## NbMo4Co in F-43m
PET-OMat-S (machine-learned potential) results
remark: not the ground state
ΔEf: 0.42 eV atom⁻¹

## orthorhombic Mg3HfTi2Ag6 in Cmmm
MACE-MPA-0 (machine-learned potential) results
ΔEf: -0.08 eV atom⁻¹

## monoclinic PbSi7C2 in Cm
PBEsol results
ΔEf: 0.35 eV atom⁻¹

## trigonal Sc2CuGaO5 in P3m1
rev-vdW-DF2 results
ΔEf: -2.46 eV atom⁻¹

## Ti5Al in P-62m
HSE06 results
remark: doubtful: it includes the strain energy of another functional's geometry
ΔEf: -0.17 eV atom⁻¹

## half-Heusler ZrPdPb in F-43m
HSE06 results
ΔEf: -0.73 eV atom⁻¹

## trigonal K2AgCoCl6 in P-3m1
r2SCAN results
ΔEf: -1.35 eV atom⁻¹

## orthorhombic BaCdH4F8 in F222
LAK results
remark: doubtful: it includes the strain energy of another functional's geometry
ΔEf: -2.47 eV atom⁻¹

## TaVGe in P-62m
MS-B86bl results
remark: doubtful: it includes the strain energy of another functional's geometry
ΔEf: -0.42 eV atom⁻¹

## tetragonal BaYFe2O5 in P4/mmm
PBEsol results
ΔEf: -2.31 eV atom⁻¹

## tetragonal CsSrBi in P4/nmm
PET-OMat-S (machine-learned potential) results
ΔEf: -0.70 eV atom⁻¹

## monoclinic TaMo in C2/m
vdW-DF results
ΔEf: -0.16 eV atom⁻¹